Calculated properties

HSE06 predicts that ZnRuLaSr2BaO8 (space group Amm2) (remark: doubtful: the cell and its end members may not have kept one structure) has an energy relative to the composition-weighted average of Sr3LaRuZnO8 and Ba3LaRuZnO8 in their Amm2 forms of 3.568 meV per atom.